First-principles data

The (100) facet of Pt2ZnGa2 (space group P4/mbm, No. 127) (t_film = 6.9 Å) was studied in r2SCAN+SOC, where its electronic DOS in a window of about ±0.2 eV centered on the Fermi energy equals 0.311 states/eV per atom. The (10-10) facet of ZrPdSi (space group P-62m, No. 189) (t_film = 5.7 Å) was studied in r2SCAN+SOC, where its electronic DOS in a window of about ±0.2 eV centered on the Fermi energy equals 0.866 states/eV per atom. The (001) facet of ZrNiGe (space group Pnma, No. 62) (t_film = 10.9 Å) was studied in HISS, where its electronic DOS in a window of about ±0.2 eV centered on the Fermi energy equals 0.299 states/eV per atom. Within r²SCAN, the (010) facet of ZrPd2Si2 (space group Cmc2_1, No. 36) (t_film = 5.6 Å) is found to have an electronic DOS in a window of about ±0.2 eV centered on the Fermi energy of 0.423 states/eV per atom.